compound  system  theory  force pulling the WCl back (at 15.72 fs) [eV/Å]  force pulling the WCl back (at 32.84 fs) [eV/Å]  force pulling the WCl back (at 52 fs) [eV/Å]  force pulling the WCl back (at 69.56 fs) [eV/Å]  force pulling the WCl back (at 95.32 fs) [eV/Å]  force pulling the WCl back (at 124.28 fs) [eV/Å]
initially clean W(110) surface with Cl at a coverage of 4.7 × 10¹⁴ cm⁻²  recoil ejection of WCl from the surface, kick along the outward normal to the group WCl as a whole with ligands that it shared with its neighbours, which has 10 W-W, 1 W-Cl and 2 Cl-W bonds to the surface and whose W lies 1.83 Å below the highest atom, 0.85 nm² cell at 0 K, one trajectory after a recoil of 13.84 eV  r2SCAN molecular dynamics  5.12  5.00  3.36  3.28  2.93  2.39